(101) surface of α-cristobalite SiO2 with 4.9 Q³ silanols/nm², band of the symmetric C-H stretch of CH2 bonded to C and Zn (one mode per cell) at the reacting site after the step O-SiMe3* + ZnEt2 → O-ZnEt* + SiMe3Et (earlier: SiMe3(NMe2) binds at O-H and loses NMe2 as HNMe2), 1.6 nm² supercell; rev-vdW-DF2 (remark: such values missed their lab check in r2SCAN+rVV10; the product may have lower forms); vibrational frequency in the harmonic approximation 2912 1/cm